Calculated properties

According to DFT (r2SCAN), Y2In2SeS3 [P3m1] has a powder SHG coefficient of 7.24 pm/V, a max. d_SHG (all polarizations parallel) of 14.4 pm/V and a Miller's ratio of 0.022 pm/V.
According to DFT (r2SCAN), La3YSc4O12 [Pm, monoclinic] has a powder SHG coefficient of 0.43 pm/V, a max. d_SHG (all polarizations parallel) of 0.86 pm/V and a Miller's ratio of 0.010 pm/V.
According to DFT (r2SCAN), AlSbSe3 [Cmc21, orthorhombic] has a powder SHG coefficient of 25.2 pm/V, a max. d_SHG (all polarizations parallel) of 35.6 pm/V and a Miller's ratio of 0.065 pm/V.
At the DFT (r2SCAN) level, LaScO2S [P4mm, tetragonal] shows a powder SHG coefficient of 9.27 pm/V, a max. d_SHG (all polarizations parallel) of 18.8 pm/V and a Miller's ratio of 0.188 pm/V.